DFT results

Crystal, Symmetry, System, Theory, Largest lasting moment of a d shell in the paramagnet [μB], Largest instantaneous moment of a d shell [μB]
rhombohedral VMn3Ag3Se8, "R-3m, no. 166", "neutral vanadium self-interstitial, supercell of 30 atoms", PBEsol+DMFT, 3.978, 4.093
tetragonal PdPtCo2Si2, "P4mm, no. 99", "substitutional Fe impurity at the Co site, with 25% iron", PBEsol+DMFT, 2.048, 2.386
LiNbFeSn, F-43m, "(110) surface, 4.3 Å film", PBEsol+DMFT, 1.820, 2.358
monoclinic MnTi2Se6, "C2/m, no. 12", "substitutional In impurity at the Ti site, substitution level 1/6", PBEsol+DMFT, 3.121, 3.358